formula & space group & case & method & remark & result \\
\hline
Hf3ZrS5Te3 & P3m1, #156 & - & r2SCAN+rVV10 & - & density of electronic states g(E) within roughly 0.4 eV on either side of the Fermi level 0.224 states/eV per atom \\
Hg3SnPb2As3Sb3 & Cm, #8 & - & PBEsol & - & density of electronic states g(E) within roughly 0.4 eV on either side of the Fermi level 0.185 states/eV per atom; G_H 13.14 GPa; isotropic Young's modulus in the Voigt–Reuss–Hill (VRH) scheme 35.80 GPa; Hill-averaged Poisson ratio 0.362; polycrystalline longitudinal elastic wave velocity v_l 2.850 km/s; transverse sound velocity v_t of the polycrystalline aggregate 1.325 km/s \\
B7NSb6 & I-4m2, #119 & - & r2SCAN+D3(BJ) & - & density of electronic states g(E) within roughly 0.4 eV on either side of the Fermi level 0.060 states/eV per atom \\
Au6Ag5 & Immm, #71 & - & PBEsol & - & density of electronic states g(E) within roughly 0.4 eV on either side of the Fermi level 0.241 states/eV per atom \\
Pb5Si4C3 & Pm, #6 & at p = 1 GPa & r2SCAN & - & density of electronic states g(E) within roughly 0.4 eV on either side of the Fermi level 0.241 states/eV per atom \\
Si3C2Ge & Cm & -1.5% biaxial strain in the (001) plane & PBEsol & - & density of electronic states g(E) within roughly 0.4 eV on either side of the Fermi level 0.137 states/eV per atom; strain energy per atom 4.850 meV atom⁻¹; average in-plane normal stress (+ tensile, − compressive) -3.601 GPa \\
Y4RuNi3 & I4/mmm & +0.75% biaxial strain in the (001) plane & HSE06 & - & density of electronic states g(E) within roughly 0.4 eV on either side of the Fermi level 0.488 states/eV per atom \\
BaBi4O6Br2 & I4/mmm, #139 & - & r2SCAN & - & density of electronic states g(E) within roughly 0.4 eV on either side of the Fermi level 0.155 states/eV per atom \\
Ta2MnPt9 & P4/mmm & - & r2SCAN & - & density of electronic states g(E) within roughly 0.4 eV on either side of the Fermi level 0.330 states/eV per atom; spin polarisation of the electronic states near the Fermi level -1.13 %; G_H 114.2 GPa; isotropic Young's modulus in the Voigt–Reuss–Hill (VRH) scheme 298.1 GPa; C11 380.9 GPa; C12 195.2 GPa \\
CrMoB4 & P6/mmm, #191 & - & MS-PBEl & - & density of electronic states g(E) within roughly 0.4 eV on either side of the Fermi level 0.375 states/eV per atom; spin polarisation of the electronic states near the Fermi level 12.48 %; maximum local spin moment 2.150 Bohr magnetons \\
HfTiTa2Si8 & P2, #3 & [001], [010] shear strain component = +2.25% & r2SCAN & - & density of electronic states g(E) within roughly 0.4 eV on either side of the Fermi level 0.251 states/eV per atom; strain energy per atom 2.489 meV atom⁻¹; shear stress 2.350 GPa \\
FeSnPb & Ima2, #46 & spin-paired calculation & HSE06 & - & density of electronic states g(E) within roughly 0.4 eV on either side of the Fermi level 0.403 states/eV per atom; total energy with respect to the ferromagnetically initialised solution 1977 meV per Fe atom \\
U2CoS5 & C2/c, #15 & biaxial ε_∥ = +3%, (001) plane & PBEsol+SOC & - & density of electronic states g(E) within roughly 0.4 eV on either side of the Fermi level 1.405 states/eV per atom; maximum local spin moment 1.334 Bohr magnetons; magnitude of the largest atomic orbital magnetic moment 1.575 Bohr magnetons \\
TiPt4S4Se6 & P3m1, #156 & [1-100], [0001] shear strain component = +4.5% & rev-vdW-DF2 & - & density of electronic states g(E) within roughly 0.4 eV on either side of the Fermi level 0.311 states/eV per atom; strain energy per atom 3.007 meV atom⁻¹; shear stress 0.976 GPa \\
C18H8N4Te2 & C2/m, #12 & biaxial ε_∥ = +1%, (001) plane & rVV10 & - & density of electronic states g(E) within roughly 0.4 eV on either side of the Fermi level 0.151 states/eV per atom; strain energy per atom 0.232 meV atom⁻¹; average in-plane normal stress (+ tensile, − compressive) 0.329 GPa \\
MoPt3Se8 & C2/m, #12 & - & rev-vdW-DF2 & - & density of electronic states g(E) within roughly 0.4 eV on either side of the Fermi level 0.408 states/eV per atom \\
MgLaPtIn3 & Pmma, #51 & - & LDA & - & density of electronic states g(E) within roughly 0.4 eV on either side of the Fermi level 0.386 states/eV per atom \\
VW3Se8 & Imm2 & - & r2SCAN+D3(BJ) & - & density of electronic states g(E) within roughly 0.4 eV on either side of the Fermi level 0.278 states/eV per atom \\
Hf3Te2Se & C2/m, #12 & - & rev-vdW-DF2 & - & density of electronic states g(E) within roughly 0.4 eV on either side of the Fermi level 0.567 states/eV per atom \\
HfSnTe4 & P-3m1 & at 2 GPa & r2SCAN+D3(BJ) & - & density of electronic states g(E) within roughly 0.4 eV on either side of the Fermi level 0.295 states/eV per atom \\
Cu4ZnCdO8 & F-43m, #216 & - & PBEsol & - & density of electronic states g(E) within roughly 0.4 eV on either side of the Fermi level 0.573 states/eV per atom; spin polarisation of the electronic states near the Fermi level 18.07 %; maximum local spin moment 0.731 Bohr magnetons \\
Sn3Sb2Se6 & P-31m, #162 & [11-20], [0001] shear strain component = +1.5% & LDA & - & density of electronic states g(E) within roughly 0.4 eV on either side of the Fermi level 0.147 states/eV per atom \\
MgMnCoPt & P-42m, #111 & biaxial ε_∥ = +2%, (100) plane & AM05 & - & density of electronic states g(E) within roughly 0.4 eV on either side of the Fermi level 0.973 states/eV per atom; spin polarisation of the electronic states near the Fermi level -18.92 %; maximum local spin moment 3.291 Bohr magnetons \\
Pt3O4 & Pm-3n, #223 & uniaxial [001] strain of -1.5% & HSE06 & doubtful & density of electronic states g(E) within roughly 0.4 eV on either side of the Fermi level 0.295 states/eV per atom \\
Pd10InHgSe2 & I4/mmm, #139 & biaxial ε_∥ = +2%, (001) plane & HSE06 & - & density of electronic states g(E) within roughly 0.4 eV on either side of the Fermi level 0.242 states/eV per atom \\
C4N5S3 & P-1, #2 & - & optPBE-vdW & - & density of electronic states g(E) within roughly 0.4 eV on either side of the Fermi level 0.195 states/eV per atom \\
Nb2NiAl3 & P63/mmc, #194 & biaxial ε_∥ = -1.2%, (10-10) plane & MVS & - & density of electronic states g(E) within roughly 0.4 eV on either side of the Fermi level 0.460 states/eV per atom \\
Co6HfTaTiSi6 & Fmm2, #42 & - & r2SCAN & - & density of electronic states g(E) within roughly 0.4 eV on either side of the Fermi level 0.483 states/eV per atom \\
Nb3Mo2Ru & Cmmm, #65 & biaxial ε_∥ = +1.5%, (001) plane & PBEsol & - & density of electronic states g(E) within roughly 0.4 eV on either side of the Fermi level 0.599 states/eV per atom; strain energy per atom 9.701 meV atom⁻¹; average in-plane normal stress (+ tensile, − compressive) 6.655 GPa \\
SnGe3Si10 & R3m, #160 & - & r2SCAN & - & density of electronic states g(E) within roughly 0.4 eV on either side of the Fermi level 0.077 states/eV per atom \\
Mo16AgAu & C2/m, #12 & uniaxial [100] strain of +0.8% & r2SCAN & - & density of electronic states g(E) within roughly 0.4 eV on either side of the Fermi level 0.817 states/eV per atom; strain energy per atom 0.412 meV atom⁻¹; stress along the uniaxial loading direction (positive for tension) 1.094 GPa \\
NbTiW4CN5 & Pm, #6 & - & r2SCAN & - & density of electronic states g(E) within roughly 0.4 eV on either side of the Fermi level 0.305 states/eV per atom \\